{"formula": "Ni3CoO4", "sg": "Pm-3m", "xc": "r²SCAN+U", "largest local moment [μB]": 2.58, "μ_0M_s [T]": 0.00, "energy advantage of parallel spin alignment over the best alternative arrangement [meV per magnetic atom]": -98}
{"formula": "BiCs4H", "sg": "Cmc2_1, No. 36", "xc": "DD-r²SCANH with spin-orbit coupling", "calculated bandgap [eV]": 1.17}